DFT results

Boltzmann equation in r²SCAN+rVV10 gives trigonal Al4As2GeK2Si (P3m1, trigonal) (temperature: 300) a Tr(κL)/3 at 300 K from DFT (r2SCAN) and the Boltzmann transport equation of 6.00 W/(m K), a minimum over directions of the lattice thermal conductivity (LTC) at 300 K using r²SCAN with a dispersion correction of 1.93 W/(m K), a r2SCAN+rVV10 anisotropy ratio (max/min) of the lattice thermal conductivity at 300 K of 4.2, a mean phonon Γ/ω (r2SCAN+vdW, 300 K) of 1.2 % and a fraction of the phonon thermal conductivity carried by interband tunneling at 300 K (r2SCAN BTE) of 2.11 %.
r²SCAN's bands fitted to HSE06's (with spin-orbit coupling) predicts that cubic AlFeRhTi (F-43m, cubic) (temperature: 300, bands: hse06, carriers: electrons, doping: 19) has a SOC-included HSE06 gap of the input bands of 1.28 eV.